Calculated properties

[PBEsol + transition-state theory with r2SCAN vibrations] Cu3Al (Pmmn), Al-rich by 0.2 at.%, lattice parameter a smaller than b (remark: the same calculation in r2SCAN missed its lab check on diffusion in compounds; leaves out a mechanism that could be faster; a lower path may exist): activation energy for net-transport (not tracer) diffusion of Cu along the a axis at 300 °C = 1.83 eV, log10 of the mass-transport (non-tracer) diffusion coefficient of Cu along the a axis in cm²/s at 100 °C = -26.8, log10 of the mass-transport (non-tracer) diffusion coefficient of Cu along the a axis in cm²/s at 300 °C = -18.2, log10 of the mass-transport (non-tracer) diffusion coefficient of Cu along the a axis in cm²/s at 400 °C = -15.8
[r2SCAN + transition-state theory with r2SCAN vibrations] CuAl (C2/m), exact stoichiometry, axes chosen so that β = 125° (remark: this method missed its lab check on diffusion in compounds; leaves out a mechanism that could be faster; a lower path may exist): diffusion activation energy Q of Cu along [010] for net transport, not tracer diffusion, at 300 °C = 1.90 eV, lg D of Cu parallel to b at 100 °C, mass-transport diffusivity rather than tracer diffusivity, D in cm² s⁻¹ = -26.6, lg D of Cu parallel to b at 300 °C, mass-transport diffusivity rather than tracer diffusivity, D in cm² s⁻¹ = -17.7, lg D of Cu parallel to b at 400 °C, mass-transport diffusivity rather than tracer diffusivity, D in cm² s⁻¹ = -15.2, frequency factor D0 of the copper net-transport diffusivity (not the tracer value), b-axis direction = 0.1 cm²/s, activation volume for net-transport (non-tracer) diffusion of Cu along the b axis = 0.38 atomic volumes
[PBEsol + transition-state theory with r2SCAN vibrations] Cu2Al3 (P-3m1), off-stoichiometric, +0.2 at.% Al (remark: the same calculation in r2SCAN missed its lab check on diffusion in compounds; a lower path may exist): Ea of Cu net-transport diffusivity (not tracer) at 300 °C, ∥ c = 1.38 eV, log10 D_Cu (cm²/s) at 100 °C, ∥ c, net transport, not tracer = -20.2, log10 D_Cu (cm²/s) at 300 °C, ∥ c, net transport, not tracer = -13.8, log10 D_Cu (cm²/s) at 400 °C, ∥ c, net transport, not tracer = -12.0